{"formula": "ordered In₀.₇₅Ga₀.₂₅N", "sg": "#8", "xc": "DD-r2SCANH with spin-orbit coupling", "calculated energy band gap [eV]": 1.04}
{"formula": "Ge₃As₂P", "sg": "#12", "xc": "HSE06", "calculated energy band gap [eV]": 0.99}
{"formula": "Sc₂Ti₂O₇", "sg": "#12", "xc": "r2SCANh", "calculated energy band gap [eV]": 5.16}
{"formula": "La₅Pt₂O₁₂", "sg": "#12", "xc": "HSE06", "calculated energy band gap [eV]": 0.51}